Computed values

| formula | system | method | remark | result |
|---|---|---|---|---|
| gas-phase reaction Hf(CH3O)3Cp + cyclo[OSiH2OSiH2] → Hf(OSiH2OSiH2OCH3)(CH3O)2Cp | second reactant: a molecular model of a siloxane ring of two Si; surface modeled: silica | PW6B95-D3(BJ)//ωB97X-D3(BJ) | not checked against measurements | transition-state enthalpy at 298 K (relative to the separated reactants, singlet path, step 2 of 2) -108.6 kJ/mol |
| reaction WOF₄(g) + Si₂H₆(g) → WO(SiH₃)F₃(g) + SiH₃F(g) | - | PBE0-D3(BJ)//ωB97X-D3(BJ) | not checked against measurements; DFT didn't confirm the whole path; part of the path wasn't followed, so the barrier may be higher | transition-state enthalpy at 298 K (relative to the separated reactants, singlet path) 143.0 kJ/mol |
| metathesis reaction Hf(CH₃O)₄ + AlH₃ → HfH(CH₃O)₃ + AlH₂(CH₃O) in the gas phase | - | PBE0-D3(BJ)//ωB97X-D3(BJ) | not checked against measurements | transition-state enthalpy at 298 K (relative to the separated reactants, singlet path, step 2 of 2) -90.6 kJ/mol |
| the gas-phase addition MoOF4 + BH3 → MoH(BH2O)F4 | - | CCSD(T)//ωB97X-D3(BJ) | not checked against measurements; its basis overbinds saddles with such heavy atoms, so the barrier is probably too low | transition-state enthalpy at 298 K (relative to the separated reactants, singlet path, step 1 of 2) 17.8 kJ/mol |
| metathesis reaction TiCl₄ + SiH₂Cl₂ → TiHCl₃ + SiHCl₃ in the gas phase | - | ωB97M-V//ωB97X-D3(BJ) | not checked against measurements; part of the path wasn't followed, so the barrier may be higher | transition-state enthalpy at 298 K (relative to the separated reactants, singlet path) 112.3 kJ/mol |
| MoO₂I₂ + CH₃ → MoO₂I + CH₃I (abstraction, gas phase) | - | PW6B95-D3(BJ)//ωB97X-D3(BJ) | the same calculation in ωB97M-V missed its lab check on activation energies; the saddle lies below the separated products; part of the path wasn't followed, so the barrier may be higher | transition-state enthalpy at 298 K (relative to the separated reactants, doublet path) 9.7 kJ/mol |
| gas-phase ligand exchange MoH2Cp2 + Zn(C2H5)2 → MoH(C2H5)Cp2 + ZnH(C2H5) | - | PBE0-D3(BJ)//ωB97X-D3(BJ) | not checked against measurements; part of the path wasn't followed, so the barrier may be higher | transition-state enthalpy at 298 K (relative to the separated reactants, singlet path) 148.6 kJ/mol |
| the gas-phase ligand exchange IrF6 + SiCl4 → IrClF5 + SiCl3F | - | PBE0-D3(BJ)//ωB97X-D3(BJ) | not checked against measurements; strong spin-orbit coupling is left out | transition-state enthalpy at 298 K (relative to the separated reactants, quartet path, step 1 of 2) 100.7 kJ/mol |